Measurements on SnSe (α, Pnma) find a shear modulus of 16 GPa, a Young's modulus of 39 GPa and a Poisson's ratio of 0.22. At the r2SCAN+rVV10 level, SnSe (space group P63/mmc) shows a DOS within ~0.2 eV of EF of 0.178 states/eV per atom, an average Fermi velocity of 6.265 10⁵ m/s, an isotropic shear modulus μ (Hill approximation) of 22.56 GPa, an E_VRH of 58.85 GPa, a relative total energy (Pnma phase taken as zero) of 110.2 meV atom⁻¹ and a Poisson's ratio (Voigt–Reuss–Hill average) of 0.304.